First-principles data

* monoclinic Ni5S8 (C2/m): r2SCAN+rVV10 electronic DOS in a window of about ±0.4 eV centered on the Fermi energy 0.578 states/eV per atom
* orthorhombic Ni5Ge (Cmmm), (010)-oriented surface, film thickness 15.5 Å: HISS (remark: doubtful: the cells may be in different spin or electronic states, so their differences needn't come from the stated change) net magnetic moment μ 0.60 μB/atom
* monoclinic Pb2HgS3 (C2/m), (100)-oriented surface, film thickness 12.0 Å: DFT (r2SCAN) computed VBM–CBM gap 1.39 eV
* ScTiIrNi (F-43m), (110) surface, 10.9 Å film: HISS+SOC E_vac − E_F 3.88 eV
* chalcopyrite lithium aluminum telluride, (110)-oriented surface, film thickness 15.7 Å: HISS computed smallest direct gap 3.254 eV
* monoclinic In3BiSe (P21/m), (100)-oriented surface, film thickness 6.5 Å: DFT (PBEsol) E_vac − E_F 4.19 eV
* tetragonal ordered LaNiGe0.5Si0.5 (P4mm): MS2 electronic DOS in a window of about ±0.4 eV centered on the Fermi energy 0.756 states/eV per atom
* rhombohedral copper peroxide (CuO2) (R-3m): r2SCAN+D4 electronic DOS in a window of about ±0.2 eV centered on the Fermi energy 0.891 states/eV per atom, average band velocity magnitude at E_F 2.262 10⁵ m/s